Simulation summary

We ran r²SCAN on Y5Ru2In2 [Cmce] and found that its (ρλ)_max (worst transport axis) is 58.7 ×10⁻¹⁶ Ω m². We ran r²SCAN on YZr5 [Cm] and found that its (ρλ)_max (worst transport axis) is 24.0 ×10⁻¹⁶ Ω m². When YCoBC [P4/nmm] is calculated with r²SCAN, the (ρλ)_max (worst transport axis) is 54.9 ×10⁻¹⁶ Ω m². We ran r²SCAN on Fe5Pd6Cu [Immm] and found that its (ρλ)_max (worst transport axis) is 15.5 ×10⁻¹⁶ Ω m² and its transport spin polarization P_t is 77 %.